Simulation summary

At the transition-state theory on ωB97M-V//r²SCAN+rVV10 level, the reaction O-H* + Mn(iPr-amd)2 → O-Mn(iPr-amd)* + HiPr-amd (Mn(iPr-amd)2 = bis(N,N'-diisopropylacetamidinato)manganese) on methylated a-SiO₂ (SiOCH model) with 2.8 Si-CH₃ and 1.4 OH per nm² (10 Pa gas pressure, 1.45 nm² cell) (remark: r2SCAN+rVV10 missed its lab check on sticking probabilities; an upper limit; no saddle was found; one patch of a glass that a learned potential made; the slab may have a lower form) shows a base-10 logarithm of the per-site net rate in s⁻¹ at 150 °C, assuming no competing reactions of 4.1, a base-10 logarithm of the per-site net rate in s⁻¹ at 250 °C, assuming no competing reactions of 4.1, a base-10 logarithm of the per-site net rate in s⁻¹ at 350 °C, assuming no competing reactions of 4.0 and a base-10 logarithm of the per-site net rate in s⁻¹ at 450 °C, assuming no competing reactions of 4.0.

According to transition-state theory on r²SCAN+rVV10, the reaction AlCl3 → AlCl2* + Cl* at a full inhibitor layer of aniline (bound by aniline → C6H6N* + ½ H2; 2.7 per nm²) on bare tungsten(110) (10 Pa gas pressure, 1.48 nm² cell) (remark: not checked against measurements; the inhibitors move aside, over an unknown barrier; the product can fall back, so it assumes a further step that takes 1 s; with estimated vibrations) has a base-10 logarithm of the per-site net rate in s⁻¹ at 150 °C, assuming no competing reactions of -7.0, a base-10 logarithm of the per-site net rate in s⁻¹ at 250 °C, assuming no competing reactions of -5.6 and a base-10 logarithm of the per-site net rate in s⁻¹ at 350 °C, assuming no competing reactions of -4.7.

At the transition-state theory on ωB97M-V//r²SCAN+rVV10 level, the reaction [C4H9S]* + ZnEt2 → Et* + [C4H9S]ZnEt (ZnEt2 = diethylzinc) at a full inhibitor layer of butanethiol (bound by BuSH + OH* → C4H9S* + H2O; 3.3 per nm²), less one molecule per cell, on amorphous HfO2 with 6.7 OH per nm² (1.19 nm² cell, gas at 10 Pa) (remark: not checked against measurements; one patch of a glass that a learned potential made; the product can fall back, so it assumes a further step that takes 1 s; with estimated vibrations) shows a base-10 logarithm of the per-site net rate in s⁻¹ at 150 °C, assuming no competing reactions of -15.1, a base-10 logarithm of the per-site net rate in s⁻¹ at 250 °C, assuming no competing reactions of -13.4 and a base-10 logarithm of the per-site net rate in s⁻¹ at 350 °C, assuming no competing reactions of -10.5.